| compound | symmetry | case | method | remark | result |
|---|---|---|---|---|---|
| SiHOH* → OH* + SiH* on Ru(0001) | - | - | rev-vdW-DF2 | this method missed its lab check; a bond is so stretched that an adsorbate may be little more than its pieces; the barrier may be far too high, as the path may not begin at the reactant's lowest pose | activation energy (E<sub>a</sub>) relative to the adsorbed reactant state 1.35 eV |
| Mn at the Σ5(001) twist GB in fcc Rh | - | on Rh sites, solute coverage 1.38 atoms/nm² | PBEsol + Landauer transport | the same calculation in r2SCAN missed its lab check on pure metals' clean boundaries; what a magnetic solute adds depends strongly on the functional; may not be converged | Δγ<sub>GB</sub> (specific resistance change from the clean GB) 0.035 fΩ m²; ASR (area-specific resistance) 0.456 fΩ m²; R̄ 51.9 %; Landauer conductance per unit area 1.138 ×10¹⁵ S/m² |
| decomposition of surface-bound WOBr to surface-bound WBr and oxygen adatom on W(110) | - | - | harmonic transition-state theory on rev-vdW-DF2 | this method missed its lab check on barriers; further bonds break past the saddle | log10(k<sub>1</sub>/s⁻¹), forward step, T = 200 °C 1.5; log10(k<sub>1</sub>/s⁻¹), forward step, T = 300 °C 3.4; log10(k<sub>1</sub>/s⁻¹), forward step, T = 400 °C 4.8; log10 of the site-normalized backward rate constant in s⁻¹ at unit coverages, 300 °C 4.2 |
| S-site Ag in free-standing 2H-WS<sub>2</sub> single layer | - | - | r2SCAN+rVV10 with spin–orbit coupling | such values missed their lab check | charge-state transition level (0/1+) referenced to the VBM 0.53 eV; charge-state transition level (0/1+) under the CBM 1.18 eV; ε(+1/0) vs. vacuum -5.19 eV; charge-state transition level (1-/0) referenced to the VBM 1.62 eV; charge-state transition level (1-/0) under the CBM 0.09 eV; ε(0/-1) vs. vacuum -4.11 eV |
| ZnInGaO<sub>4</sub> | R3m | ordered approximant | HSE | - | distance between Ga and its 3 nearest O neighbours 1.91 Å; radial force constant k<sub>r</sub> between Ga and each of its 3 nearest O neighbours 7.0 eV/Å²; Ga–O distance (4th to 5th nearest O atoms) 1.96 Å; Ga–O stretching force constant for the 4th to 5th nearest O atoms 4.8 eV/Å² |
| SiO<sub>2</sub> (amorphous, Si-CH<sub>3</sub> coverage 4.1 nm⁻²) | - | F atom (bonded to C of the surface) of reacted XeF2 (split into Xe (with no bond to the surface), CH3F (with CH3 from the slab, with no bond to the surface) and F (on Si)), adsorbed at an areal density of 0.69/nm² | r2SCAN+rVV10 | one small patch, and a learned potential made the glass; other products may be lower | F–C bond length to the surface 1.39 Å; height above the topmost non-hydrogen atom of the adsorbate-free surface -0.2 Å |
| amorphous ternary oxide containing indium and gallium in a mole ratio of 1 to 2 | - | O atom (bonded to 1 In and 2 Ga at 1.84 to 2.10 Å), defect-free quenched configuration #1 | LAK on r2SCAN geometries | such values missed their lab check; a learned potential made the glass | electric quadrupole coupling constant C_Q of the O-17 nucleus 4.16 MHz |
| m-HfO<sub>2</sub> (-111) slab in vacuum (P21/c, 5 cation layers) | - | uncapped, biaxial strain: -3% | one-shot HSE06 on r2SCAN+rVV10 orbitals and geometries | not checked against measurements; the k-mesh can miss a band edge | average ionization potential of the two surfaces 7.92 eV; average electron affinity (EA) of the top and bottom surfaces 2.29 eV; theoretical VBM–CBM gap (counting any surface states) 5.63 eV |
| the reaction Al(CH3)2Cl* + TaCl5* → Al(CH3)2Cl2* + TaCl4* on Al-terminated Al3Ta(110) | - | - | rev-vdW-DF2 | further bonds break past the saddle | Ta-Cl bond length in the transition state (breaking bond) 3.15 Å; forming Al-Cl bond distance at the TS 3.00 Å; magnitude of the imaginary frequency at the transition state in the rigid-slab approximation 51 1/cm; net adsorbate charge at the transition state from Bader analysis -2.88 e; change in forward activation energy on including zero-point energy -0.01 eV |
| reaction Pt(MeCp)(CH3)2* → Pt(CH3)2* + (MeCp)* on Pt(111) | - | - | optB88-vdW//rev-vdW-DF2 | the same calculation in rev-vdW-DF2 missed its lab check | activation energy (E<sub>a</sub>) relative to the adsorbed reactant state 0.27 eV |
| bare RuAl(110) | - | surface Ru atom (bonded to H, 6 Al and 4 Ru; level with the adsorbate-free surface's top heavy atom; one of 2 alike) beside reacted SiH4 (split into SiH2 (on Ru) and 2 × H (on Ru)), coverage 1.00 per nm² | PBEsol ΔSCF on r2SCAN+rVV10 geometries | its lab check passed, but had no case like this; other products may be lower | Ru 3d5/2 core-level shift with respect to the substrate line -0.02 eV |
| SrCo<sub>2</sub>Al<sub>9</sub> | P6/mmm | structure optimized with r2SCAN | r²SCAN | - | resistivity–mean free path product for transport along a, constant-λ approximation 43.4 ×10⁻¹⁶ Ω m²; product of bulk resistivity and electron mean free path for current along c, with constant mean free path 23.2 ×10⁻¹⁶ Ω m²; resistivity scaling figure of merit ρλ (constant-λ approximation, from orientation-averaged σ) 33.7 ×10⁻¹⁶ Ω m² |